First-principles data

1. MnPd6Au12 (R-3, #148): DFT (r2SCAN) average Mn Bader charge 1.03 e, average Pd Bader charge -0.01 e, average Au Bader charge -0.08 e
2. ordered CsBr0.8Cl0.2 (I4/mmm, #139): r²SCAN+rVV10 average volume per atom 46.0 Å3/atom
3. Cs3CuCd2Cl9 (P-3m1, #164): r²SCAN+rVV10 calculated band gap Eg 0.00 eV
4. La5RhSe4 (I4/mmm): r²SCAN+rVV10 average La Bader charge 1.52 e, average Rh Bader charge -1.73 e, average Se Bader charge -1.47 e
5. Cd2(PO4)F (C2/c, #15): r²SCAN + spin-orbit coupling valence-band spin-splitting energy 0.00 meV, coefficient α of the SOC-induced valence-band spin splitting 0.00 eV Å, spin-orbit-induced spin splitting in the conduction band 0.00 meV, CB spin-splitting coefficient α 0.00 eV Å
6. Rb2CaMnCl6 (Fm-3m, #225): r²SCAN+U+rVV10 rubidium 4p occupation number per atom 6.0, centroid of the occupied Rb 4p PDOS (E_VBM = 0) -9.29 eV, manganese 3d occupation number per atom 5.2, centroid of the occupied Mn 3d PDOS (E_VBM = 0) -2.42 eV, chlorine 3p occupation number per atom 5.7, centroid of the occupied Cl 3p PDOS (E_VBM = 0) -1.84 eV
7. Ag9GaS6 (P1): r²SCAN + spin-orbit coupling valence-band spin-splitting energy 29 meV, spin-orbit-induced spin splitting in the conduction band 0.00 meV, CB spin-splitting coefficient α 0.18 eV Å
8. Li2AcNpF8 (I-4, #82): hybrid DFT (HSE06) calculated band gap Eg 4.08 eV